Within RPBE + dilute-defect thermodynamics, Al3Hf [I4/mmm] (0.2 at.% excess Al, D022 structure) (remark: the same calculation in r2SCAN missed its lab check on diffusion in compounds; a lower path may exist) is found to have an effective activation energy for Hf interstitial-mediated diffusion in the basal plane at 300 °C (formation + migration) of 4.74 eV.